Simulation summary

| crystal | symmetry | theory | remark | result |
|---|---|---|---|---|
| PtPdGe | P4/nmm | SCAN | doubtful: it includes the strain energy of another functional's geometry | formation enthalpy -0.54 eV per atom |
| Co4VLu | F-43m | GGA-PBEsol | doubtful | average volume per atom 12.5 Å3/atom |